We ran r²SCAN on orthorhombic AlScZnO4 (space group Imma, #74) and found that its shear modulus is 90.8 GPa, its elastic modulus (E) is 233 GPa, its lateral contraction ratio ν is 0.28, its ρ is 4.49 g cm⁻³, its bulk modulus under hydrostatic loading is 181 GPa and its A^U is 0.48. When tetragonal ZnFeLa2C (space group P4/mmm, #123) is calculated with r²SCAN, the C11 is 154 GPa, the C12 is 34.8 GPa, the C13 is 27.2 GPa, the C33 is 203 GPa, the C44 is 30.7 GPa and the C66 is 18.1 GPa. When FrNaAg2Po2 (space group P-3m1) is calculated with r²SCAN+rVV10 shifted to the HSE06 gap, the computed absorption onset relative to the band gap is 0.03 eV, the direct-transition absorption onset at α = 10 × 10⁴ cm⁻¹ is 1.66 eV, the direct absorption coefficient at 589 nm is 16 per μm and the theoretical maximum power conversion efficiency of a 0.5 μm thick solar cell from direct absorption is 12.6 %. When trigonal Zr4CSb2P (space group P-3m1, #164) is calculated with r²SCAN, the principal component of the electric field gradient at the carbon site is 0.01 ×10²¹ V/m², the principal component of the electric field gradient at the antimony site is -9.82 ×10²¹ V/m², the ηQ(Sb) is 0.00, the size of the Sb NMR quadrupolar coupling CQ is 129 MHz, the highest ν_NQR(Sb) is 38.7 MHz and the principal component of the electric field gradient at the phosphorus site is 0.73 ×10²¹ V/m². We ran HSE on rhombohedral Ir3CoNa4S8 (space group R-3m, #166) and found that its computed electronic band gap Eg with SOC included is 1.64 eV. We ran r²SCAN+rVV10 on monoclinic TiHfS4 (space group P2/m, #10) and found that its E_f is -1.6 eV per atom. When tetragonal NiCa2F6 (space group P42/mnm, #136) is calculated with r²SCAN+U, the paramagnetic Curie–Weiss temperature is -0.43 K. When rhombohedral AlZn2Pt4La (space group R-3m, #166) is calculated with r²SCAN, the absorption cross section per unit volume of a small sphere in water from 400 to 700 nm is 21 μm²/μm³ and the absorption cross section per unit volume of a small sphere in water from 700 to 1350 nm is 4.0 μm²/μm³. We ran r²SCAN on Hf2RhAs (space group P21/m) and found that its Fermi-level DOS including spin-orbit effects is 0.59 per eV per atom. We ran r²SCAN on monoclinic AuKP2 (space group C2/c, #15) and found that its average Bader charge of K is 0.79 e, its average Bader charge of Au is -0.30 e and its average Bader charge of P is -0.25 e. When tetragonal MnSr4P4 (space group P42/nmc, #137) is calculated with HSE, the computed bandgap Eg for a single spin orientation is 2.07 eV. When triclinic C18H15Cl2N3O2 (space group P-1, #2) is calculated with r²SCAN+rVV10 shifted to the HSE06 gap, the refractive index at 589 nm in a direction 57° from the b axis is 1.76, the refractive index at 589 nm at 46° to the c axis is 1.82 and the refractive index at 589 nm in a direction 35° from the b axis is 1.91. When monoclinic CuNiS2O8 (space group P21/c, #14) is calculated with r²SCAN+U, the AFM–PM transition temperature TN is 32 K, the magnetic transition temperature (MFA) is 41 K, the paramagnetic Curie–Weiss temperature is -35 K, the energy span of the magnon dispersion is 23 meV, the fastest spin-wave speed is 7.1 km s⁻¹ and the lowest magnon velocity is 4.0 km s⁻¹. When orthorhombic AlCaBa2Ge2 (space group Ibam, #72) is calculated with r²SCAN, the plasma energy is 1.79 eV, the r.m.s. Fermi speed is 2.82 ×10⁵ m/s, the ρ·λ is 46.1 ×10⁻¹⁶ Ω m², the minimum plasma frequency is 1.43 eV, the ħω_p (max) is 2.04 eV and the resistivity scaling figure of merit ρλ for the best axis is 37.3 ×10⁻¹⁶ Ω m². We ran r²SCAN on cubic ZnAuPdTi (space group F-43m, #216) and found that its absorptive part of the interband relative permittivity at 3 eV is 14 and its absorptive part of the interband relative permittivity at 5 eV is 6.9. When tetragonal Zn2EuGe2 (space group I4/mmm, #139) is calculated with r²SCAN+U, the mean combined spin moment of each Eu atom and the polarization it induces is 7.06 μB.